- non-crystalline Si3N4, one H2 molecule, energetically preferred site in one glass model, centered 2.47 Å from the nearest atom of the unperturbed network, closest approach H–Si at 2.44 Å: r²SCAN on r²SCAN+rVV10 geometries (remark: not checked against measurements; a learned potential made the glass; for the intact gas, which may also react with the glass) energy of solution from the gas phase (negative if energetically favourable) 0.12 eV